formula	case	theory	remark	result
gas-phase reaction NbEt5 → NbHEt4 + C2H4	-	PBE0-D3(BJ)//ωB97M-V	not checked against measurements	enthalpy of activation at 298 K (one step) 111.2 kJ/mol
wz-ZnO:Li,Al with 8.33% Li and 8.33% Al as percentages of all cation sites	σ = 0, monodomain, single SQS configuration, Zn40Li4Al4O48	HSE06	not checked against measurements	elastic modulus C11 199 GPa; elastic modulus C12 107 GPa; elastic modulus C13 90 GPa; elastic modulus C33 188 GPa; elastic modulus C44 43 GPa
the reaction Ti(HBr)N* → TiN* + HBr* on N/Ti-terminated TiN(100)	-	optB88-vdW//rev-vdW-DF2	the same calculation in rev-vdW-DF2 missed its lab check; freeing the products takes more than this barrier; only an estimate, as no saddle converged; a reactant or product has no intact minimum	activation energy (E_a) relative to the adsorbed reactant state 0.20 eV
amorphous HfO2 with 6.7 OH per nm²	reaction SiH4 → SiH3* + H*, 1.19 nm² cell	r2SCAN+rVV10	not checked against measurements; one patch of a glass that a learned potential made; other bonds change too	energy change of reaction from isolated reactants to adsorbed products 0.28 eV
O-loss channel forming IrOBr2⁻ in DEA to gaseous IrO2Br2	-	CCSD(T)//ωB97X-D3(BJ)	not checked against measurements; a large triples correction	thermochemical threshold at 0 K 0.45 eV
monoclinic ZrO2(-111) hydroxylated to 4.5 bridged OH groups/nm²	surface Zr atom (bonded to 6 O, and to O of the adsorbate; 1.3 Å below the adsorbate-free surface's top heavy atom) beside the adsorbed product of the step O-Zr(NMe2)3* + H2O → O-Zr(NMe2)2(OH)* + HNMe2 (earlier: Zr(NMe2)4 binds at O-H and loses NMe2 as HNMe2), θ = 0.75 nm⁻²	HSE06 ΔSCF on r2SCAN+rVV10 geometries	its lab check passed, but had no case like this; its calibration, in a metal, may not carry over; the product may have lower forms; less sure for a transition metal in a compound	Zr 3d5/2 core-electron binding energy (CEBE) from the adsorbate-free substrate's vacuum level on a scale anchored to one measured line 186.44 eV
a-TiO2 with a surface OH coverage of 4.1 per nm²	reaction O-H* + RuCpEt(CO)2 → O-Ru(C5H5)(CO)2* + C2H6 (RuCpEt(CO)2 = dicarbonyl(cyclopentadienyl)(ethyl)ruthenium), 1.46 nm² supercell	HSE06-D3(BJ)//r2SCAN+rVV10	r2SCAN+rVV10 missed its lab check on barriers; one patch of a glass that a learned potential made	transition-state energy relative to the adsorbed state 1.14 eV; transition-state energy relative to the separated reactants -0.03 eV
hydrogen interstitial (H_i) in a-In-Ga-Zn-O with In:Ga:Zn = 4:2:3	mean of the values at the individual sites	HISS	a learned potential made the glass; leaves out levels buried in the valence band, so may be too shallow	occupied H single-particle level referenced to the conduction band edge, charge -1 -2.60 eV
SiHCl3(a) → SiHCl2(a) + Cl(a) step on the C49-TiSi2(021) slab terminated by Si (bulk cell with a < c < b)	-	RPBE//rev-vdW-DF2	a lower path, on which other bonds change too, may exist; the saddle is mainly another motion than the bond's breaking; further bonds break past the saddle; the reactant is unbound in this method, so this means little	activation energy (E_a) relative to the adsorbed reactant state 0.85 eV
gas-phase dissociation InMe(NHtBu)⁻ → InMe⁻ + NHtBu	-	ωB97M-V//ωB97X-D3(BJ)	not checked against measurements	E_diss at 0 K 2.86 eV
NH3-promoted aqueous-phase hydrolysis of the In-As linkage in the In(OH)2(H2O)-AsH2 cluster representing InAs	3 further explicit waters, etchant at 1 mol/L, an alternative to the lowest path found, hydrolysis	LC-ωPBE-D3(BJ)/SMD//B3LYP-D4	this method missed its lab check; the metal has fewer neighbors than in many solids, so may react far more easily than its film; the metal may hold too few waters; ωB97M-V's barriers on metals are below measured ones	effective activation Gibbs energy at 25 °C (maximum rise above the lowest preceding minimum, reactants included) 101.6 kJ/mol
reaction Cu(hfac)2* → Cu(hfac)* + hfac* on Al-terminated θ-CuAl2(001) precovered with 0.5 hfac per nm²	1.83 nm² cell, hfac: hexafluoroacetylacetonate	harmonic transition-state theory on RPBE//rev-vdW-DF2	an adsorbed state may be short-lived; it may split as it lands; the surface itself rearranges; no saddle was found on the path; may be too fast, as any rise to the separated fragments isn't counted	lg(k_fwd/s⁻¹) at 200 °C 13.0; lg(k_fwd/s⁻¹) at 300 °C 13.1; lg(k_fwd/s⁻¹) at 400 °C 13.1